First-principles data

| Formula | Space group | Method | Shear modulus [GPa] | Young's modulus [GPa] |
|---|---|---|---|---|
| B2 ZnGd | - | DFT-r2SCAN | 32 | 82 |
| AgCsSe₄ | P2₁2₁2₁, orthorhombic | r2SCAN+rVV10 | 11 | 27 |
| IrCrO₄ | Cmmm, orthorhombic | DFT-r2SCAN | 114 | 299 |
| Ag₃PS₄ | Pmn2₁, orthorhombic | DFT-r2SCAN | 11 | 32 |